Crystal; Method; Remark; Al-C distance in the transition state (breaking bond) [Å]; Magnitude of the transition state's imaginary frequency (rigid slab) [cm-1]; Net Bader charge on the adsorbate in the transition state [e]; Zero-point correction to the forward barrier [eV]
loss of one CH3CH(CH2)CH3 ligand from Al(CH3CH(CH2)CH3)3Cl* to form Al(CH3CH(CH2)CH3)2Cl* + CH3CH(CH2)CH3* on the aluminum/cobalt-terminated CoAl(110) facet; rev-vdW-DF2; an earlier saddle may be higher; 3.44; 18; -0.63; 0.02